DFT (PBEsol) run on ThPo2Br2 [C2/m], (001) surface, 13.5 Å film finished: ionization energy = 4.89 eV
DFT (PBEsol) run on NaAgCdSe2 [P3m1], (11-20) surface, 8.7 Å film finished: electron affinity χ = 3.83 eV
r2SCAN meta-GGA run on HfMo2Ga2, (100) slab, roughly 10 angstroms thick, using the ordered phase's crystallographic axes, outermost gallium atoms replaced by tin finished: WF = 4.43 eV
LDA+U run on cubic LuCu6O8 [Fm-3m] finished: electronic DOS in a window of about ±0.4 eV centered on the Fermi energy = 0.414 states/eV per atom
HSE06 hybrid DFT run on (100)-oriented tetragonal CePdAl3 surface, thickness t = 8.5 Å finished: WF = 4.13 eV
WC run on Fe2Ni10AsP [I4/mmm] (remark: doubtful: it includes the strain energy of another functional's geometry) finished: formation energy per atom = -0.18 eV atom⁻¹
BLYP run on (11-20)-oriented rhombohedral MgPb3SnS5 surface [R3m], thickness t = 4.0 Å finished: calculated minimum direct band gap = 1.921 eV
mBEEF run on MgAl2Se4, ultrathin sheet finished: electron affinity χ = 3.37 eV
PET-OMAD-S (machine-learned potential) run on monoclinic SrMg3SnN4 [Cm] finished: bulk modulus K = 99 GPa
DFT (PBEsol) run on hexagonal ThIrAl [P-62m] finished: calculated E_gap = 0.00 eV
r2SCAN meta-GGA run on n = 3 Ruddlesden–Popper Sr4Ti3O10 finished: unit-cell parameter a = 3.905 Å, cell parameter along the c axis = 28.14 Å [expt.: a = 3.9, c = 28.1 Å (Ruddlesden-Popper)]
HSE06 hybrid DFT run on triclinic Ga3Al5P4As4 [P1], Si_Ga (site 3 of 3), substitution level 1/6 (remark: doubtful: it includes the strain energy of another functional's geometry) finished: substitution energy E_sub = 1.82 eV
HSE06 hybrid DFT run on orthorhombic La4Pt3Au [Pmm2], neutral V_La (next to 2 Au and 5 Pt), supercell size: 32 atoms finished: electronic DOS in a window of about ±0.4 eV centered on the Fermi energy = 0.633 states/eV per atom
r²SCAN+D3(BJ) run on Ga2Te3Se2 [C2/m] finished: average Se nearest-neighbor distance = 2.366 Å, average Te nearest-neighbor distance = 2.721 Å
DFT (PBEsol) run on monoclinic InGaSTe [Pm], Cl_Te (4-fold site), substitution level 1/8 finished: substitution energy E_sub = -0.58 eV
r2SCAN meta-GGA run on trigonal Ti2CF2 [P-3m1], ultrathin sheet, N = 2 layers finished: WF = 4.62 eV